Formula	System	Method	Remark	Result
the gas-phase reaction Sc(acac)3 → Sc(CH3C(O)CHC(CH2)O)(acac) + Hacac	Hacac: acetylacetone (enol), acac: acetylacetonate	rev-vdW-DF2//PBE0-D3(BJ)	not checked against measurements	reaction enthalpy Δ$_r$H at T = 298 K 255.7 kJ mol⁻¹
gas-phase reaction CH3C(CH2)CCH → CH2CCCH + CH3	-	PBE0-D3(BJ)	-	reaction enthalpy Δ$_r$H at T = 298 K 363.7 kJ mol⁻¹; entropy of reaction at 298 K and 1 bar 172 J/(mol K)
gas-phase reaction HfCp2Cl2 + Si(OH)3(Si(OH)3) → Hf(Si(OH)3)Cp2Cl + SiCl(OH)3	second reactant: a molecular model of an oxygen vacancy, which is an Si-Si bond; surface modeled: silica	PBE0-D3(BJ)//ωB97X-D3(BJ)	not checked against measurements	enthalpy change of the reaction at 298 K 41.2 kJ mol⁻¹
gas-phase reaction HfEt4 → HfHEt3 + C2H4	-	r2SCAN-D4//PBE0-D3(BJ)	not checked against measurements	reaction enthalpy ΔH$_r$ at T = 298 K 132.8 kJ mol⁻¹
addition MoO$_2$F$_2$(g) + HI(g) → MoO(OH)F$_2$I(g)	-	CCSD(T)//ωB97X-D3(BJ)	not checked against measurements	enthalpy change of the reaction at 298 K -11.4 kJ mol⁻¹
gas-phase reaction AlH2Cl → AlCl + H2	-	PBE0-D3(BJ)	not checked against measurements	reaction enthalpy Δ$_r$H at T = 298 K 71.0 kJ mol⁻¹; entropy of reaction at 298 K and 1 bar 105 J/(mol K)
the gas-phase reaction In(OtBu)3 + HF → InF(OtBu)2 + tBuOH	-	ωB97M(2)//PBE0-D3(BJ)	not checked against measurements	reaction enthalpy ΔH$_r$ at T = 298 K -18.6 kJ mol⁻¹
gas-phase reaction Pt(CH3)2(cod) → Pt(CH3)(cod) + CH3	cod: 1,5-cyclooctadiene	PBE0-D3(BJ)	not checked against measurements	reaction enthalpy Δ$_r$H at T = 298 K 292.3 kJ mol⁻¹; entropy of reaction at 298 K and 1 bar 178 J/(mol K)
the gas-phase reaction InH2(OEt) → InH3 + MeCHO	-	PBE0-D3(BJ)	not checked against measurements	reaction enthalpy ΔH$_r$ at T = 298 K 102.1 kJ mol⁻¹; entropy of reaction at 298 K and 1 bar 140 J/(mol K)
the gas-phase reaction AsH2(tBu) + HF → AsH2F + isobutane	-	ωB97M-V//PBE0-D3(BJ)	-	reaction enthalpy ΔH$_r$ at T = 298 K -19.9 kJ mol⁻¹; reaction Gibbs energy, Δ$_r$G, at T = 298 K and p = 1 bar -26 kJ mol⁻¹; reaction Gibbs energy, Δ$_r$G, at T = 500 K and p = 1 bar -30 kJ mol⁻¹; reaction Gibbs energy, Δ$_r$G, at T = 700 K and p = 1 bar -32 kJ mol⁻¹
gas-phase reaction SiH(NMe2)3 + HF → SiF(NMe2)3 + H2	-	ωB97M-V//PBE0-D3(BJ)	-	reaction enthalpy ΔH$_r$ at T = 298 K -155.0 kJ mol⁻¹; reaction Gibbs energy, Δ$_r$G, at T = 298 K and p = 1 bar -149 kJ mol⁻¹; reaction Gibbs energy, Δ$_r$G, at T = 500 K and p = 1 bar -145 kJ mol⁻¹; reaction Gibbs energy, Δ$_r$G, at T = 700 K and p = 1 bar -142 kJ mol⁻¹
gas-phase reaction SnBr4 + HF → SnFBr3 + HBr	-	PBE0-D3(BJ)	not checked against measurements	reaction enthalpy ΔH$_r$ at T = 298 K 52.1 kJ mol⁻¹; entropy of reaction at 298 K and 1 bar 20 J/(mol K)
gas-phase reaction Hf(OEt)4 + NH3 → Hf(NH2)(OEt)3 + EtOH	-	PBE0-D3(BJ)	not checked against measurements	reaction enthalpy ΔH$_r$ at T = 298 K 71.2 kJ mol⁻¹; entropy of reaction at 298 K and 1 bar 15 J/(mol K)
gas-phase reaction La(acac)3 + H2O → La(OH)(acac)2 + Hacac	acac: acetylacetonato	ωB97M(2)//PBE0-D3(BJ)	not checked against measurements	reaction enthalpy ΔH$_r$ at T = 298 K 85.3 kJ mol⁻¹
the gas-phase reaction CH3CH2CH2CH3 → 2 C2H5	-	ωB97M(2)//PBE0-D3(BJ)	-	reaction enthalpy Δ$_r$H at T = 298 K 373.6 kJ mol⁻¹
gas-phase reaction TiCl3(OtBu) → TiCl3(OH) + Me2C=CH2	-	CCSD(T)//PBE0-D3(BJ)	not checked against measurements	reaction enthalpy ΔH$_r$ at T = 298 K 101.6 kJ mol⁻¹
vapor-phase abstraction reaction of TaCl$_5$ with hydrogen atoms producing TaCl$_4$ and HCl	-	r2SCAN-D4//ωB97X-D3(BJ)	the same calculation in ωB97M-V missed its lab check on transition metals' reaction enthalpies; strong spin-orbit coupling is left out	enthalpy change of the reaction at 298 K -61.9 kJ mol⁻¹
the gas-phase reaction Zn(iPr)Cl → ZnHCl + propene	-	CCSD(T)//PBE0-D3(BJ)	not checked against measurements	reaction enthalpy ΔH$_r$ at T = 298 K 96.7 kJ mol⁻¹
the gas-phase insertion RuOF4 + SiH2 → RuO(SiH2F)F3	-	ωB97M-V//ωB97X-D3(BJ)	this method missed its lab check on transition metals' reaction enthalpies; a species has a lower, rearranged form	enthalpy change of the reaction at 298 K -454.7 kJ mol⁻¹; ΔG$_{rxn}$ (100 °C, 1 bar) -402.8 kJ mol⁻¹; ΔG$_{rxn}$ (200 °C, 1 bar) -388.2 kJ mol⁻¹; ΔG$_{rxn}$ (300 °C, 1 bar) -373.7 kJ mol⁻¹; ΔG$_{rxn}$ (400 °C, 1 bar) -359.2 kJ mol⁻¹
gas-phase reaction SiCl4 + NH3 → SiCl3(NH2) + HCl	-	ωB97M-V//PBE0-D3(BJ)	-	reaction enthalpy ΔH$_r$ at T = 298 K 14.5 kJ mol⁻¹; reaction Gibbs energy, Δ$_r$G, at T = 298 K and p = 1 bar 8 kJ mol⁻¹; reaction Gibbs energy, Δ$_r$G, at T = 500 K and p = 1 bar 4 kJ mol⁻¹; reaction Gibbs energy, Δ$_r$G, at T = 700 K and p = 1 bar -2 kJ mol⁻¹
gas-phase reaction Ru(C6H6) + Si(OH)(NH2)3 → RuH(OSi(NH2)3)(C6H6)	second reactant: a molecular model of a silanol on nitride; surface modeled: silicon nitride	PBE0-D3(BJ)//ωB97X-D3(BJ) (ωB97X-V for some structures)	not checked against measurements	enthalpy change of the reaction at 298 K -145.4 kJ mol⁻¹
gas-phase reaction Rh(MeCp)(chd) + NH3 → Rh(NH2)(chd) + MeCpH	chd: 1,3-cyclohexadiene	r2SCAN-D4//PBE0-D3(BJ)	not checked against measurements	reaction enthalpy ΔH$_r$ at T = 298 K 190.8 kJ mol⁻¹
addition VOCl$_3$(g) + N$_2$H$_4$(g) → V(NH$_2$NH)(OH)Cl$_3$(g)	-	ωB97M-V//ωB97X-D3(BJ)	not checked against measurements	enthalpy change of the reaction at 298 K 35.8 kJ mol⁻¹; ΔG$_{rxn}$ (100 °C, 1 bar) 99.3 kJ mol⁻¹; ΔG$_{rxn}$ (200 °C, 1 bar) 116.1 kJ mol⁻¹; ΔG$_{rxn}$ (300 °C, 1 bar) 132.7 kJ mol⁻¹; ΔG$_{rxn}$ (400 °C, 1 bar) 148.9 kJ mol⁻¹
gas-phase reaction CH3CH2CH2N(CH3)CH3 → CH3CH2CH2 + N(CH3)2	-	ωB97M(2)//PBE0-D3(BJ)	not checked against measurements	reaction enthalpy Δ$_r$H at T = 298 K 334.4 kJ mol⁻¹
gas-phase reaction InCl2(NHEt) → InCl2(NH2) + C2H4	-	r2SCAN-D4//PBE0-D3(BJ)	not checked against measurements	reaction enthalpy ΔH$_r$ at T = 298 K 70.4 kJ mol⁻¹
the gas-phase reaction GaCl2(StBu) → GaCl2(SH) + Me2C=CH2	-	r2SCAN-D4//PBE0-D3(BJ)	not checked against measurements	reaction enthalpy ΔH$_r$ at T = 298 K 77.3 kJ mol⁻¹
gas-phase reaction ZnMe(O2CH) → ZnHMe + CO2	-	ωB97M-V//PBE0-D3(BJ)	not checked against measurements	reaction enthalpy ΔH$_r$ at T = 298 K 72.0 kJ mol⁻¹; reaction Gibbs energy, Δ$_r$G, at T = 298 K and p = 1 bar 36 kJ mol⁻¹; reaction Gibbs energy, Δ$_r$G, at T = 500 K and p = 1 bar 9 kJ mol⁻¹; reaction Gibbs energy, Δ$_r$G, at T = 700 K and p = 1 bar -19 kJ mol⁻¹
gas-phase reaction Pt(CH3)3Cp → Pt(CH3)2 + cyclo[CH(CH3)CHCHCHCH]	-	ωB97M(2)//PBE0-D3(BJ)	not checked against measurements	reaction enthalpy Δ$_r$H at T = 298 K 171.7 kJ mol⁻¹
gas-phase reaction Hf(MeCp)2(CH3)2 + B(OH)(OSiH3)2 → Hf(OB(OSiH3)2)(MeCp)2(CH3) + CH4	second reactant: a molecular model of boron's hydroxyl; surface modeled: silica	ωB97M-V//ωB97X-D3(BJ)	not checked against measurements	enthalpy change of the reaction at 298 K -195.7 kJ mol⁻¹; ΔG$_{rxn}$ (100 °C, 1 bar) -176.5 kJ mol⁻¹; ΔG$_{rxn}$ (200 °C, 1 bar) -170.1 kJ mol⁻¹; ΔG$_{rxn}$ (300 °C, 1 bar) -163.4 kJ mol⁻¹; ΔG$_{rxn}$ (400 °C, 1 bar) -156.3 kJ mol⁻¹
the gas-phase reaction SiH3CH2CHCH2 → SiH3CHCHCH2 + H	-	CCSD(T)//PBE0-D3(BJ)	not checked against measurements	reaction enthalpy Δ$_r$H at T = 298 K 356.8 kJ mol⁻¹
gas-phase reaction MoO2(acac)2 + NH3 → MoO2(NH2)(acac) + Hacac	acac: acetylacetonato	PBE0-D3(BJ)	not checked against measurements	reaction enthalpy ΔH$_r$ at T = 298 K 58.1 kJ mol⁻¹; entropy of reaction at 298 K and 1 bar 55 J/(mol K)
gas-phase reaction MoH2Cp2 + cyclo[OSiH2OSiH2OSiH2] → MoH(OSiH2OSiH2OSiH3)Cp2	second reactant: a molecular model of a siloxane ring of three Si; surface modeled: silica	r2SCAN-D4//ωB97X-D3(BJ)	not checked against measurements	enthalpy change of the reaction at 298 K 73.1 kJ mol⁻¹